First-principles data

When a Zn atom (bonded to 4 O; 3.23 Å from the defect) at interstitial H (charge -1; as H on metal; nearest metals Zn at 1.6 Å, Zn at 1.7 Å, Zn at 2.8 Å, Zn at 2.8 Å and Ga at 2.9 Å) in amorphous In-Ga-Zn-O (In:Ga:Zn = 1:3:6) is calculated with r²SCAN (remark: such values missed their lab check; a learned potential made the glass; usually not the lowest form at this charge; includes a lasting rearrangement of the glass), the quadrupole coupling C_Q of ⁶⁷Zn is 33.2 MHz and the field-gradient asymmetry η is 0.54. We ran r²SCAN on a Zn atom (bonded to 4 O; 3.27 Å from the defect) at an O vacancy with one H 4.0 Å away (charge -1; as H on metal; the missing O was bonded to 1 Ga and 2 Zn; the metals nearest to the vacant site are Zn at 1.4 Å, Zn at 1.7 Å, Ga at 2.1 Å, Ga at 3.1 Å and Zn at 3.2 Å) in a-GaZnO (Ga:Zn = 1:2) (remark: such values missed their lab check; a learned potential made the glass; metals trap two of the electrons, and in HSE06 such forms are almost never as stable as charge +1) and found that its quadrupole coupling C_Q of ⁶⁷Zn is -14.0 MHz and its field-gradient asymmetry η is 0.40.